Simulation summary

r2SCAN meta-GGA run on Ca2ZnO3 [Cmc21] finished: enthalpy of formation = -2.59 eV per atom
r2SCAN meta-GGA run on RbBS2 [R-3c] finished: enthalpy of formation = -1.03 eV per atom
r2SCAN meta-GGA run on Sc6GeSe5 [C2/m] finished: enthalpy of formation = -1.72 eV per atom
r2SCAN meta-GGA run on B2 YAu finished: enthalpy of formation = -0.92 eV per atom
r2SCAN+U run on Bi3FeO7 [P21] finished: enthalpy of formation = -1.30 eV per atom
r2SCAN meta-GGA run on LiAlSe2 [Pna21] finished: enthalpy of formation = -1.27 eV per atom
r2SCAN meta-GGA run on KNa8Ag4 [I4/mmm] finished: enthalpy of formation = 0.02 eV per atom
r2SCAN meta-GGA run on Fe8Al2Ge [C2/m] finished: enthalpy of formation = -0.12 eV per atom
r2SCAN+rVV10 run on Bi2ScS4Cl [C2/m] finished: enthalpy of formation = -1.15 eV per atom
r2SCAN meta-GGA run on Dy5Ru2Bi [I4/mcm] finished: enthalpy of formation = -0.56 eV per atom
r2SCAN+rVV10 run on YPdAg [Cmcm] finished: enthalpy of formation = -0.63 eV per atom
r2SCAN meta-GGA run on Ba4Zn3Ga [Pmm2] finished: enthalpy of formation = -0.26 eV per atom
rev-vdW-DF2 run on Na3Ba2Cu2 [R-3m] finished: enthalpy of formation = -0.03 eV per atom
rev-vdW-DF2 run on Hf3Te2 [I4/mmm] finished: enthalpy of formation = -0.60 eV per atom
HSE06 hybrid DFT run on Ru2Ge3 [Pbcn] finished: enthalpy of formation = -0.50 eV per atom
r2SCAN+U run on Dy2NiReO6 [P21/c] finished: enthalpy of formation = -2.76 eV per atom
r2SCAN meta-GGA run on monoclinic Gd2O3 finished: enthalpy of formation = -3.70 eV per atom; vs measured: formation enthalpy -1819.6 kJ/mol (monoclinic, 298 K)
DFT (PBEsol) run on YCrB4 [Pbam] finished: enthalpy of formation = -0.72 eV per atom
r2SCAN meta-GGA run on Sc6TeO12 [R-3] finished: enthalpy of formation = -3.35 eV per atom
r2SCAN meta-GGA run on Zn3Te2Se [Cc] finished: enthalpy of formation = -0.65 eV per atom
r2SCAN meta-GGA run on PbMg2O4 [Fd-3m] finished: enthalpy of formation = -2.14 eV per atom
r2SCAN meta-GGA run on Sc5In3 [P63/mcm] finished: enthalpy of formation = -0.46 eV per atom
HSE06 hybrid DFT run on ilmenite MgSnO3 finished: enthalpy of formation = -2.13 eV per atom
r2SCAN meta-GGA run on Nd4Cd3 [R-3] finished: enthalpy of formation = -0.29 eV per atom
r2SCAN meta-GGA run on Sc5Tc2C7 [Cmmm] finished: enthalpy of formation = -0.59 eV per atom
rev-vdW-DF2 run on Cs5ReO6 [C2/m] finished: enthalpy of formation = -1.78 eV per atom
r2SCAN+rVV10 run on Cd2ZnSe3 [Cmc21] finished: enthalpy of formation = -0.76 eV per atom
r2SCANh run on kesterite Ag2ZnSiSe4 finished: enthalpy of formation = -0.52 eV per atom
r2SCAN meta-GGA run on Li5Ti8O16 [P1] finished: enthalpy of formation = -3.03 eV per atom
r2SCAN meta-GGA run on La2Ni4ZnGe3 [P4mm] finished: enthalpy of formation = -0.59 eV per atom
r2SCAN+rVV10 run on CaB2C6 [Cccm] finished: enthalpy of formation = -0.21 eV per atom
r2SCANh run on InGaSe3 [P61] finished: enthalpy of formation = -0.74 eV per atom